Pt2B, (010) thin film, ≈8-Å-thick layer by HSE06 (remark: doubtful) => density of electronic states g(E) within roughly 0.2 eV on either side of the Fermi level 0.211 states/eV per atom
Sc2TeSe in R-3m, no. 166 by MS1 => density of electronic states g(E) within roughly 0.4 eV on either side of the Fermi level 0.541 states/eV per atom
CaCuBi in P4/nmm, (100) surface, 11.3 Å film by PBEsol => WF 3.27 eV
MgLa2Y in P4mm, (110) surface, 5.2 Å film by HSE06 => density of electronic states g(E) within roughly 0.2 eV on either side of the Fermi level 1.185 states/eV per atom
Ca4NiO6 in R-3c, no. 167, selenium substituting for oxygen (SeO), substitution level 1/24 by PBEsol (remark: doubtful: this method may have relaxed the cell to another structure than the given one) => largest local spin magnetic moment μ_spin 0.588 μ_B
Cr23C6 in Fm-3m, no. 225 by LDA (remark: doubtful: it includes the strain energy of another functional's geometry) => ΔH_f -0.13 eV per atom; vs observed: formation enthalpy -0.13 eV/atom (298 K)
Pb2ZnO2Cl2 in C2/m, no. 12 by TASK => calculated smallest direct gap 4.070 eV
Tl2TcFCl5 in I4mm, no. 107 by r2SCAN => ΔH_f -1.19 eV per atom